| Formula | Symmetry | Case | Method | Remark | Highest phonon wavenumber at q = 0 (without LO–TO splitting) [cm^-1] |
|---|---|---|---|---|---|
| Y2AgSi | Fm-3m | - | DFT (PBEsol) | without LO-TO splitting | 228 |
| HfZrMoCo | P4mm | fixed HfZrMoRh cell | MACE-MPA-0 (machine-learned potential) | without LO-TO splitting | 187 |
| Sn4Zn2S3Se3 | P3m1 | - | PET-OMAD-S (machine-learned potential) | without LO-TO splitting | 316 |
| FeRhSi2 | P4/mmm | - | r2SCAN meta-GGA | without LO-TO splitting | 318 |